{"formula": "substrate-free Hf0.5Zr0.5O2 film 5 cation layers thick, cut parallel to the (-111) plane of the monoclinic P21/c crystal", "case": "Hf and Zr ordered on alternate planes, bare slab biaxially strained by -1.5%", "xc": "one-shot HSE06 on r2SCAN+rVV10 orbitals and geometries", "remark": "not checked against measurements; the k-mesh can miss a band edge", "ionization energy of the surface with the higher vacuum level [eV]": 7.71, "depth of the valence band maximum below the lower of the two surface vacuum levels [eV]": 7.68, "χ (face with higher E_vac) [eV]": 2.51, "electron affinity of the surface with the lower vacuum level [eV]": 2.47, "calculated energy gap (counting any surface states) [eV]": 5.20}